{"compound": "Y2PtAuAl4", "space_group": "Amm2", "method": "r2SCAN meta-GGA", "principal component of the electric field gradient at the platinum site [×10²¹ V/m²]": 13.0, "Pt-site field-gradient asymmetry parameter": 0.05, "principal component of the electric field gradient at the gold site [×10²¹ V/m²]": 12.8, "Au-site field-gradient asymmetry parameter": 0.26, "unsigned quadrupole coupling constant (QCC) of Au [MHz]": 170, "highest ν_NQR(Au) [MHz]": 85.7}
{"compound": "Al4CoIrY2", "space_group": "Amm2", "method": "r2SCAN meta-GGA", "principal component of the electric field gradient at the iridium site [×10²¹ V/m²]": 7.04, "Ir-site field-gradient asymmetry parameter": 0.17}
{"compound": "BiLa5", "space_group": "Cmmm", "method": "r2SCAN meta-GGA", "principal component of the electric field gradient at the bismuth site [×10²¹ V/m²]": 12.2, "Bi-site field-gradient asymmetry parameter": 0.21, "unsigned quadrupole coupling constant (QCC) of Bi [MHz]": 124, "highest ν_NQR(Bi) [MHz]": 20.6}
{"compound": "La2ScY3", "space_group": "C2/c", "method": "r2SCAN meta-GGA", "principal component of the electric field gradient at the lanthanum site [×10²¹ V/m²]": 13.3, "La-site field-gradient asymmetry parameter": 0.08, "unsigned quadrupole coupling constant (QCC) of La [MHz]": 66.4, "highest ν_NQR(La) [MHz]": 14.2, "principal component of the electric field gradient at the scandium site [×10²¹ V/m²]": 0.65, "Sc-site field-gradient asymmetry parameter": 0.73}
{"compound": "AuSbTe", "space_group": "P2_1/c", "method": "r2SCAN+rVV10", "principal component of the electric field gradient at the gold site [×10²¹ V/m²]": 29.0, "Au-site field-gradient asymmetry parameter": 0.44, "unsigned quadrupole coupling constant (QCC) of Au [MHz]": 383, "highest ν_NQR(Au) [MHz]": 198}
{"compound": "Br8Ca3Hg", "space_group": "R-3m", "method": "r2SCAN+rVV10", "principal component of the electric field gradient at the mercury site [×10²¹ V/m²]": 2.56, "Hg-site field-gradient asymmetry parameter": 0.00}
{"compound": "CuNiPtTa", "space_group": "I-4m2", "method": "r2SCAN meta-GGA", "principal component of the electric field gradient at the platinum site [×10²¹ V/m²]": -11.2, "Pt-site field-gradient asymmetry parameter": 0.00, "principal component of the electric field gradient at the copper site [×10²¹ V/m²]": 0.05}
{"compound": "CuGa2Y8", "space_group": "C2/m", "method": "r2SCAN meta-GGA", "principal component of the electric field gradient at the copper site [×10²¹ V/m²]": 0.69, "Cu-site field-gradient asymmetry parameter": 0.57, "unsigned quadrupole coupling constant (QCC) of Cu [MHz]": 3.68, "highest ν_NQR(Cu) [MHz]": 1.94, "principal component of the electric field gradient at the gallium site [×10²¹ V/m²]": 3.00, "Ga-site field-gradient asymmetry parameter": 0.51}
{"compound": "Ag2BaMg4Zn", "space_group": "R-3m", "method": "r2SCAN meta-GGA", "principal component of the electric field gradient at the barium site [×10²¹ V/m²]": -4.12, "Ba-site field-gradient asymmetry parameter": 0.00, "unsigned quadrupole coupling constant (QCC) of Ba [MHz]": 23.5, "highest ν_NQR(Ba) [MHz]": 11.7, "principal component of the electric field gradient at the silver site [×10²¹ V/m²]": -2.07, "Ag-site field-gradient asymmetry parameter": 0.00}
{"compound": "YAgAu", "space_group": "Cmcm", "method": "r2SCAN meta-GGA", "principal component of the electric field gradient at the gold site [×10²¹ V/m²]": -13.7, "Au-site field-gradient asymmetry parameter": 0.43}
{"compound": "Fr3LiIrO4", "space_group": "C2/c", "method": "r2SCAN meta-GGA", "principal component of the electric field gradient at the iridium site [×10²¹ V/m²]": 51.0, "Ir-site field-gradient asymmetry parameter": 0.14}
{"compound": "IrLa2RhSn4", "space_group": "Amm2", "method": "r2SCAN meta-GGA", "principal component of the electric field gradient at the iridium site [×10²¹ V/m²]": -1.42, "Ir-site field-gradient asymmetry parameter": 0.44, "unsigned quadrupole coupling constant (QCC) of Ir [MHz]": 28.1, "highest ν_NQR(Ir) [MHz]": 14.5}
{"compound": "PdPt2W", "space_group": "P4/mmm", "method": "r2SCAN meta-GGA", "principal component of the electric field gradient at the tungsten site [×10²¹ V/m²]": 4.27}
{"compound": "cinnabar (mercuric sulfide)", "method": "r2SCAN+rVV10", "principal component of the electric field gradient at the mercury site [×10²¹ V/m²]": -60.3, "Hg-site field-gradient asymmetry parameter": 0.08, "unsigned quadrupole coupling constant (QCC) of Hg [MHz]": 564, "highest ν_NQR(Hg) [MHz]": 282}
{"compound": "AuCoTi3", "space_group": "Cmcm", "method": "r2SCAN meta-GGA", "principal component of the electric field gradient at the cobalt site [×10²¹ V/m²]": -0.84, "unsigned quadrupole coupling constant (QCC) of Co [MHz]": 8.51, "highest ν_NQR(Co) [MHz]": 1.81, "principal component of the electric field gradient at the gold site [×10²¹ V/m²]": -14.4, "Au-site field-gradient asymmetry parameter": 0.26}
{"compound": "Ag4AuPt", "space_group": "P4/mmm", "method": "r2SCAN meta-GGA", "principal component of the electric field gradient at the platinum site [×10²¹ V/m²]": 2.97, "Pt-site field-gradient asymmetry parameter": 0.00, "principal component of the electric field gradient at the gold site [×10²¹ V/m²]": 6.12, "Au-site field-gradient asymmetry parameter": 0.00, "unsigned quadrupole coupling constant (QCC) of Au [MHz]": 81.0, "highest ν_NQR(Au) [MHz]": 40.5}
{"compound": "Ir2Y2Zr3", "space_group": "C2/m", "method": "r2SCAN meta-GGA", "principal component of the electric field gradient at the iridium site [×10²¹ V/m²]": -26.0, "Ir-site field-gradient asymmetry parameter": 0.68, "unsigned quadrupole coupling constant (QCC) of Ir [MHz]": 513, "highest ν_NQR(Ir) [MHz]": 276}
{"compound": "C10H6Br4Cl2HgN2", "space_group": "P-4b2", "method": "r2SCAN+rVV10", "principal component of the electric field gradient at the mercury site [×10²¹ V/m²]": -12.6, "Hg-site field-gradient asymmetry parameter": 0.22, "unsigned quadrupole coupling constant (QCC) of Hg [MHz]": 118, "highest ν_NQR(Hg) [MHz]": 59.4, "N-site field-gradient asymmetry parameter": 0.25}
{"compound": "Ba8PtSr6", "space_group": "R-3", "method": "r2SCAN meta-GGA", "principal component of the electric field gradient at the strontium site [×10²¹ V/m²]": -0.79, "unsigned quadrupole coupling constant (QCC) of Sr [MHz]": 5.86, "highest ν_NQR(Sr) [MHz]": 0.951, "principal component of the electric field gradient at the platinum site [×10²¹ V/m²]": -4.75, "Pt-site field-gradient asymmetry parameter": 0.00}
{"compound": "AuLaNi", "space_group": "C2/m", "method": "r2SCAN meta-GGA", "principal component of the electric field gradient at the gold site [×10²¹ V/m²]": 30.7, "Au-site field-gradient asymmetry parameter": 0.93, "unsigned quadrupole coupling constant (QCC) of Au [MHz]": 405, "highest ν_NQR(Au) [MHz]": 230}
{"compound": "AuS (gold monosulfide)", "space_group": "C2/c", "method": "r2SCAN meta-GGA", "principal component of the electric field gradient at the gold site [×10²¹ V/m²]": -31.6, "Au-site field-gradient asymmetry parameter": 0.82, "unsigned quadrupole coupling constant (QCC) of Au [MHz]": 418, "highest ν_NQR(Au) [MHz]": 231}
{"compound": "In2LaY2", "space_group": "P-1", "method": "r2SCAN meta-GGA", "principal component of the electric field gradient at the lanthanum site [×10²¹ V/m²]": -5.40, "La-site field-gradient asymmetry parameter": 0.43, "unsigned quadrupole coupling constant (QCC) of La [MHz]": 26.9, "highest ν_NQR(La) [MHz]": 5.66}
{"compound": "IrNiSn2Sr", "space_group": "I-4m2", "method": "r2SCAN meta-GGA", "principal component of the electric field gradient at the iridium site [×10²¹ V/m²]": -8.76, "Ir-site field-gradient asymmetry parameter": 0.00, "unsigned quadrupole coupling constant (QCC) of Ir [MHz]": 173, "highest ν_NQR(Ir) [MHz]": 86.5}
{"compound": "AlIr2SiSr2", "space_group": "P4mm", "method": "r2SCAN meta-GGA", "principal component of the electric field gradient at the iridium site [×10²¹ V/m²]": 13.3, "Ir-site field-gradient asymmetry parameter": 0.24, "unsigned quadrupole coupling constant (QCC) of Ir [MHz]": 262, "highest ν_NQR(Ir) [MHz]": 132}
{"compound": "Al2AuPd8", "space_group": "C2/m", "method": "r2SCAN meta-GGA", "principal component of the electric field gradient at the gold site [×10²¹ V/m²]": -4.70, "Au-site field-gradient asymmetry parameter": 0.74, "unsigned quadrupole coupling constant (QCC) of Au [MHz]": 62.1, "highest ν_NQR(Au) [MHz]": 33.8}
{"compound": "AuIn2Y3", "space_group": "P4/mmm", "method": "r2SCAN meta-GGA", "principal component of the electric field gradient at the gold site [×10²¹ V/m²]": 6.47, "Au-site field-gradient asymmetry parameter": 0.00, "unsigned quadrupole coupling constant (QCC) of Au [MHz]": 85.6, "highest ν_NQR(Au) [MHz]": 42.8}
{"compound": "H8IrO8Sr2", "space_group": "P2_1/c", "method": "r2SCAN meta-GGA", "principal component of the electric field gradient at the iridium site [×10²¹ V/m²]": -34.2, "Ir-site field-gradient asymmetry parameter": 0.76}
{"compound": "CsIrOsP2", "space_group": "I-4m2", "method": "r2SCAN meta-GGA", "principal component of the electric field gradient at the osmium site [×10²¹ V/m²]": 17.8, "Os-site field-gradient asymmetry parameter": 0.00}
{"compound": "BFe2Ir", "space_group": "Cmcm", "method": "r2SCAN meta-GGA", "principal component of the electric field gradient at the iridium site [×10²¹ V/m²]": -3.31, "Ir-site field-gradient asymmetry parameter": 0.65, "unsigned quadrupole coupling constant (QCC) of Ir [MHz]": 65.4, "highest ν_NQR(Ir) [MHz]": 34.9}
{"compound": "HfMgPt4Zn2", "space_group": "P4/mmm", "method": "r2SCAN meta-GGA", "principal component of the electric field gradient at the hafnium site [×10²¹ V/m²]": 3.20}
{"compound": "CaIr2Zn3", "space_group": "P6/mmm", "method": "r2SCAN meta-GGA", "principal component of the electric field gradient at the iridium site [×10²¹ V/m²]": -19.1, "Ir-site field-gradient asymmetry parameter": 0.68, "unsigned quadrupole coupling constant (QCC) of Ir [MHz]": 378, "highest ν_NQR(Ir) [MHz]": 203}
{"compound": "CaLaPtGa", "space_group": "Amm2", "method": "r2SCAN meta-GGA", "principal component of the electric field gradient at the platinum site [×10²¹ V/m²]": 33.3, "Pt-site field-gradient asymmetry parameter": 0.47}